Simulation summary

Al3Ti [I4/mmm], W on Al's site, the 4d Al site, D022 structure by DFT-PBEsol (remark: not checked against measurements) => formation energy above that of the most favorable W site, at the Al-rich extreme where the formation energy of a native defect falls to zero 2.94 eV, formation energy above that of the most favorable W site, at the Ti-rich extreme where the formation energy of a native defect falls to zero 0.45 eV, formation energy above that of the most favorable W site, for chemical potentials at the middle of their allowed range 1.69 eV
gaseous GeHI2, name: diiodogermyl radical by ωB97M-V//ωB97X-D3(BJ) (remark: not checked against measurements; probably a little low, as the bonds to iodine come out too short) => vertical EA 2.38 eV, first VDE of the corresponding monoanion 3.66 eV
fluorinated wurtzite ZnO(10-10), with 11.9 F per nm², surface O atom (bonded to 3 Zn; 1.8 Å below the surface's top heavy atom; one of 4 alike) by r2SCAN ΔSCF on r2SCAN+rVV10 geometries (remark: its lab check passed, but had no case like this; the surface is metastable, as it has a lower form) => vacuum-referenced O 1s core-level binding energy calibrated against one experimental peak 536.53 eV, EB(O 1s) − EB(substrate O 1s) -0.64 eV, O 1s CLS in the initial-state approximation, relative to the substrate peak -0.98 eV, final-state component of the O 1s CLS (referenced to the substrate line) 0.34 eV
gas-phase dissociative electron attachment e⁻ + GaH2(OEt) → GaH2⁻ + OEt by r2SCAN-D4//ωB97X-D3(BJ) (remark: not checked against measurements; a structure keeps a stray imaginary mode) => thermochemical reaction threshold ΔE(0 K) 2.68 eV
ZrO2 (polar orthorhombic, Pca2_1) co-doped with La on 6.25% and Al on 6.25% of cation sites, with charge-compensating vacancies on 3.12% of the O sublattice, stress-free, one SQS (Zr28La2Al2O62), homogeneous switching, polar layers become spacers and spacers become polar by HSE06 on r2SCAN+rVV10 geometries (remark: the polar phase is strongly distorted; includes an atom's hop to another site) => calculated VBM–CBM gap (at the transition state) 5.16 eV
a-Al2O3 (7.2 OH/nm²), GaCl3 adsorbed on a full inhibitor layer of (dimethylamino)trimethylsilane (bound by SiMe3(NMe2) + H* → SiC3H9* + C2H7N; 2.7 per nm²), less one molecule per cell,, in-plane cell area 1.11 nm², pressure of the gas 10 Pa by transition-state theory on r2SCAN+rVV10 (remark: not checked against measurements; one patch of a glass that a learned potential made; the slab has a lower form; with estimated vibrations) => log10(θ) at adsorption-desorption equilibrium for the intact molecule, 250 °C, reactions ignored 0.0
perovskite-structured SrTiO3, (111) film biaxially strained by 0%, P-1 structure, pseudo-cubic cell with a ≤ b ≤ c, single domain, clamped at constant strain, 0 K by DFT (LDA) (remark: the same calculation in r2SCAN+rVV10 missed its lab check; a very soft mode makes the permittivity uncertain normal to the film; functionals disagree over twofold along one direction; functionals disagree on whether it's polar; omits the quantum motion that keeps real SrTiO3 non-polar) => ⟨εs⟩ 930, static out-of-plane permittivity 660, static εr (E ∥ a) 1130, total (electronic + ionic) dielectric constant along b 1220, static dielectric tensor component εcc 459
aqueous [Fe(C2O4)(H2O)4]⁺, octahedral, sextet, ligand bound by 2 carboxyl O; ligand, in any protonation state: oxalate by B3LYP-D4/C-PCM with no outer waters => O–H bond length for the most positively charged H 0.973 Å, E_ZPE 328.5 kJ/mol, coordination number of iron 6